{"formula": "Ga3Mo4Te11", "sg": "P321, trigonal", "xc": "HSE06 hybrid DFT", "theoretical E_g [eV]": 1.39}
{"formula": "CsSc10Hf4Te24", "sg": "C2/m", "xc": "r2SCAN+rVV10", "crystallographic density D_x [g/cc]": 5.52, "energy relative to competing phases [meV atom⁻¹]": 38, "crystal binding energy relative to isolated atoms [eV/atom]": 4.59, "density of states at the Fermi level [per eV per atom]": 0.14}
{"formula": "TiGeO4", "sg": "P2/c, monoclinic", "xc": "DD-r2SCANH with spin-orbit coupling", "theoretical E_g [eV]": 4.39}
{"formula": "V8O15", "sg": "C2/m, monoclinic", "xc": "r2SCAN meta-GGA", "largest atomic magnetic moment [μB]": 1.21, "J_s [T]": 0.46, "abs(P(E_F)) [%]": 100, "E(lowest non-FM order) − E(FM) [meV per magnetic atom]": 9}